Calculated properties

crystal	symmetry	functional	result
AuSnIrSe$_3$	Cmcm	r²SCAN	N(E$_F$) including spin-orbit coupling 0.43 per eV per atom
FeTi$_3$S$_6$	R-3	r²SCAN	bulk modulus K 67 GPa
Rb$_2$Mg$_3$GeAs$_4$	C222	r2SCAN+rVV10	Rb 4p orbital occupancy per atom 6.0; centre of gravity of the occupied Rb 4p states with respect to the top of the valence band -11.43 eV; Ge 4s orbital occupancy per atom 1.3; centre of gravity of the occupied Ge 4s states with respect to the top of the valence band -9.07 eV; Ge 4p orbital occupancy per atom 2.6; As 4s orbital occupancy per atom 1.8
Y3Zn2Al3	Cmcm	r²SCAN	Bader partial charge averaged over Y sites 1.51 e; Bader partial charge averaged over Zn sites -1.54 e; Bader partial charge averaged over Al sites -0.48 e